Calculated properties

When the (0 0 1) facet of orthorhombic Cu2BaSe2 in Pnma (5.3 Å thick film) is calculated with HSE12s, the E_vac − E_CBM is 2.6 eV.
We ran DFT (PBEsol) on the (10-10) facet of trigonal RhLiRb2Br6 in P-3m1 (18.9 Å thick film) and found that its E_vac − E_CBM is 3.7 eV.
When the (110) surface of B2CS in I-42d (8.8 Å film) is calculated with DFT (PBEsol), the E_vac − E_CBM is 4.3 eV.
We ran HSE06 hybrid DFT on the (0 1 0) facet of monoclinic Y4N2Te3 in C2/m (8.1 Å thick film) and found that its E_vac − E_CBM is 2.7 eV.
We ran r2SCAN+rVV10 on the (1 0 0) facet of monoclinic AuCsSe3 in C2/c (9.1 Å thick film) and found that its E_vac − E_CBM is 3.6 eV.
When the (001) surface of Rb2CuCl2Br2 in Cmce (3.6 Å film) is calculated with HSE06 hybrid DFT, the E_vac − E_CBM is 4.1 eV.
When the (1 0 0) facet of tetragonal Al2GaN3 in I-4m2 (6.3 Å thick film) is calculated with TM, the E_vac − E_CBM is 3.5 eV.
When the (1 0 0) facet of tetragonal ordered Cd0.4Zn0.6Se in I-4m2 (8.2 Å thick film) is calculated with DFT (PBEsol), the E_vac − E_CBM is 4.1 eV.
We ran HSEsol on the (0 1 0) facet of monoclinic LiPoO2Br in P21/m (4.1 Å thick film) and found that its E_vac − E_CBM is 3.7 eV.
When the (0 1 0) facet of monoclinic Zr2Y2O7 in C2/m (4.7 Å thick film) is calculated with DFT-LDA, the E_vac − E_CBM is 2.2 eV.
We ran DFT-LDA on the (11-20) surface of KCuTe in P63/mmc (6.6 Å film) and found that its E_vac − E_CBM is 2.7 eV.
When a two-dimensional (2D) nanosheet of orthorhombic PdGeS3 in Cmc21 (layer number N = 1) is calculated with DFT-LDA, the E_vac − E_CBM is 4.9 eV.
When a sheet of InGa2TeSe2 in Cm (2 layers) is calculated with rev-vdW-DF2 (remark: doubtful), the E_vac − E_CBM is 4.4 eV.
When the (11-20) facet of hexagonal BiZnFr in P-6m2 (9.4 Å thick film) is calculated with HSE06 hybrid DFT, the E_vac − E_CBM is 2.5 eV.
We ran r2SCAN meta-GGA on the (0 0 1) facet of orthorhombic HfCu2BaSe4 in I222 (12.7 Å thick film) and found that its E_vac − E_CBM is 3.4 eV.
We ran DFT (PBEsol) on the (11-20) facet of trigonal CuNaBrI in P3m1 (10.8 Å thick film) and found that its E_vac − E_CBM is 2.6 eV.
When the (1 0 0) facet of tetragonal ReCs2FBr5 in I4mm (11.2 Å thick film) is calculated with HSE06 hybrid DFT (remark: not the ground state), the E_vac − E_CBM is 4.0 eV.
When S substituting for Se (3-fold site) in a sheet of Bi2Se2Te (7.14% S) is calculated with HSE06 hybrid DFT (remark: doubtful), the E_vac − E_CBM is 4.4 eV.
We ran r2SCAN meta-GGA on the (010) surface of K2HgSeTe in P21/m (9.1 Å film) and found that its E_vac − E_CBM is 2.6 eV.
When the (1 1 0) facet of orthorhombic Ba2PN3 in Cmcm (16.4 Å thick film) is calculated with DFT (PBEsol), the E_vac − E_CBM is 1.6 eV.
When the (10-10) facet of rhombohedral LuNaO2 in R-3m (3.8 Å thick film) is calculated with r2SCAN meta-GGA, the E_vac − E_CBM is 2.6 eV.
We ran WC on the (0 0 1) facet of monoclinic AlCsSe2 in C2/c (16.6 Å thick film) and found that its E_vac − E_CBM is 2.5 eV.
We ran mTASK on the (1 1 0) facet of monoclinic Nb2Mg2O7 in C2/m (10.4 Å thick film) and found that its E_vac − E_CBM is 2.8 eV.
We ran r2SCAN meta-GGA on a slab cut parallel to the (100) plane of TaMg2N3 (~10 Å thick ({11-20} of the parent hexagonal lattice)) and found that its E_vac − E_CBM is 1.7 eV.